First-principles data

Formula & Space group & Case & Method & Remark & Result & experiment \\
\hline
ordered In$_{0.4}$Ga$_{0.6}$P & R3m & - & PET-OMat-S (machine-learned potential) & - & elastic constant C44 34.42 GPa & - \\
ScInGa2O6 & R3 & +2.4% biaxial strain in the (0001) plane & SevenNet-l3i5 (machine-learned potential) & - & volume 11.6 Å³/atom & - \\
rutile TiO2 & P42/mnm & +0.5% biaxial strain in the (001) plane & r²SCAN & doubtful: two programs disagree under PBEsol & lowest optical phonon at the zone centre (negative if imaginary) 65.34 cm⁻¹ & - \\
inverse Heusler Mn2CoSi & F-43m & - & GGA-PBE & - & lattice constant a 5.618 Å; density 7.374 g/cm³; mean distance to the nearest neighbour 2.433 Å & - \\
AgGaTe2 & I-42d & - & GGA-PBEsol & - & density 6.025 g/cm³; mean distance to the nearest neighbour 2.663 Å; lattice constant a 6.270 Å; lattice constant c 12.14 Å; mean distance from the Te site to its 4 nearest neighbours 2.687 Å & density 6.05 g/cm³ (chalcopyrite, X-ray), a = 6.301, c = 11.96 Å (chalcopyrite, 298 K) \\
2H-BaMnO$_3$ & P6$_3$/mmc & spins ferromagnetic & GGA-PBE & doubtful: it includes the strain energy of another functional's geometry & formation energy -2.30 eV/atom & - \\
PtCuAsS2 & Cmc21 & -1.2% uniaxial strain along [010] & r²SCAN & doubtful & density of states within about 0.2 eV of the Fermi level 0.064 states/eV per atom & - \\
K3TaNb2O9 & P4mm & - & DFT-LDA & - & electron effective mass 0.40 m_e & - \\